{"compound": "monoclinic potassium iron oxide K₄Fe₂O₅", "space_group": "P2₁/c, no. 14", "method": "PBE+U", "computed k-mesh bandgap (can be wider than the actual bandgap, values under 0.1 eV given as 0) [eV]": 2.88}
{"compound": "trigonal B1 Si6 V10", "space_group": "P-31m, no. 162", "method": "PBE", "computed k-mesh bandgap (can be wider than the actual bandgap, values under 0.1 eV given as 0) [eV]": 0.00}
{"compound": "monoclinic calcium iron niobium oxide CaFeNbO₅", "space_group": "Cc, no. 9", "method": "r²SCAN", "computed k-mesh bandgap (can be wider than the actual bandgap, values under 0.1 eV given as 0) [eV]": 2.27}
{"compound": "monoclinic As3 Ni1 O9", "space_group": "Cc, no. 9", "method": "PBE+U", "computed k-mesh bandgap (can be wider than the actual bandgap, values under 0.1 eV given as 0) [eV]": 1.41}
{"compound": "orthorhombic lithium cobalt oxide LiCo₅O₈", "space_group": "Pmna, no. 53", "method": "r²SCAN", "computed k-mesh bandgap (can be wider than the actual bandgap, values under 0.1 eV given as 0) [eV]": 0.16}
{"compound": "tetragonal lanthanum manganese oxide La₄Mn₃O₁₀", "space_group": "I4/mmm, no. 139", "method": "PBE+U", "computed k-mesh bandgap (can be wider than the actual bandgap, values under 0.1 eV given as 0) [eV]": 0.00}
{"compound": "Co3AlF12", "space_group": "Im-3m", "method": "r²SCAN", "computed k-mesh bandgap (can be wider than the actual bandgap, values under 0.1 eV given as 0) [eV]": 0.30}
{"compound": "tetragonal sodium copper cobalt fluoride Na₄CuCoF₈", "space_group": "I4/mcm, no. 140", "method": "r²SCAN", "computed k-mesh bandgap (can be wider than the actual bandgap, values under 0.1 eV given as 0) [eV]": 0.15}
{"compound": "orthorhombic Eu₃Ag₈Sn₃ intermetallic", "space_group": "Pnnm, no. 58", "method": "PBE+U", "computed k-mesh bandgap (can be wider than the actual bandgap, values under 0.1 eV given as 0) [eV]": 0.00}
{"compound": "tetragonal potassium lithium iron fluoride K₃LiFe₂F₉", "space_group": "P4/mmm, no. 123", "method": "PBE+U", "computed k-mesh bandgap (can be wider than the actual bandgap, values under 0.1 eV given as 0) [eV]": 0.00}
{"compound": "orthorhombic Zr₈Co₃Cu intermetallic", "space_group": "C222, no. 21", "method": "PBE", "computed k-mesh bandgap (can be wider than the actual bandgap, values under 0.1 eV given as 0) [eV]": 0.00}
{"compound": "honeycomb-ordered Na₃SbNi₂O₆", "method": "PBE+U", "computed k-mesh bandgap (can be wider than the actual bandgap, values under 0.1 eV given as 0) [eV]": 2.36}
{"compound": "orthorhombic calcium manganese vanadium oxide Ca₂MnVO₅", "space_group": "Ima2, no. 46", "method": "PBE+U", "computed k-mesh bandgap (can be wider than the actual bandgap, values under 0.1 eV given as 0) [eV]": 0.00}
{"compound": "orthorhombic Ni1 O4 P1 Rb1", "space_group": "Pna2₁, no. 33", "method": "r²SCAN", "computed k-mesh bandgap (can be wider than the actual bandgap, values under 0.1 eV given as 0) [eV]": 2.01}
{"compound": "tetragonal strontium cobalt rhenium oxide Sr₂CoReO₆", "space_group": "I4/m, no. 87", "method": "PBE+U", "computed k-mesh bandgap (can be wider than the actual bandgap, values under 0.1 eV given as 0) [eV]": 0.34}
{"compound": "trigonal silver lead chromium fluoride AgPbCrF₆", "space_group": "P-31c, no. 163", "method": "PBE+U", "computed k-mesh bandgap (can be wider than the actual bandgap, values under 0.1 eV given as 0) [eV]": 2.60}
{"compound": "orthorhombic magnesium iron oxide MgFe₅O₈", "space_group": "Imm2, no. 44", "method": "r²SCAN", "computed k-mesh bandgap (can be wider than the actual bandgap, values under 0.1 eV given as 0) [eV]": 0.00}
{"compound": "Gd2PdGa12", "space_group": "P4/nbm", "method": "PBE+U", "computed k-mesh bandgap (can be wider than the actual bandgap, values under 0.1 eV given as 0) [eV]": 0.00}
{"compound": "triclinic potassium sodium manganese oxide KNa₃MnO₄", "space_group": "P-1, no. 2", "method": "PBE+U", "computed k-mesh bandgap (can be wider than the actual bandgap, values under 0.1 eV given as 0) [eV]": 0.81}
{"compound": "Mg2NiSi2O7", "space_group": "P-421m", "method": "r²SCAN", "computed k-mesh bandgap (can be wider than the actual bandgap, values under 0.1 eV given as 0) [eV]": 1.40}
{"compound": "Eu2Rh3Pb5", "space_group": "Cmc21", "method": "PBE+U", "computed k-mesh bandgap (can be wider than the actual bandgap, values under 0.1 eV given as 0) [eV]": 0.00}
{"compound": "triclinic As3 Co1 O9 Rb1", "space_group": "P1, no. 1", "method": "PBE+U", "computed k-mesh bandgap (can be wider than the actual bandgap, values under 0.1 eV given as 0) [eV]": 1.73}
{"compound": "Ba2CoMnO5", "space_group": "Ima2", "method": "r²SCAN", "computed k-mesh bandgap (can be wider than the actual bandgap, values under 0.1 eV given as 0) [eV]": 0.00}
{"compound": "orthorhombic iron zirconium germanide Fe₄Zr₄Ge₇", "space_group": "Fmmm, no. 69", "method": "PBE", "computed k-mesh bandgap (can be wider than the actual bandgap, values under 0.1 eV given as 0) [eV]": 0.00}